When tetragonal Ruddlesden-Popper Sr3Hf2O7 (+1% uniaxial strain parallel to [110]) is calculated with PBEsol, the hole effective mass (harmonic mean over directions) is 1.354 m0, the strain energy is 0.828 meV atom⁻¹ and the stress along the uniaxial loading direction (positive for tension) is 1.951 GPa.